| crystal | symmetry | functional | volume per atom [Å³/atom] |
|---|---|---|---|
| ZrTiSe2Te2 | #164 | rev-vdW-DF2 | 25.7 |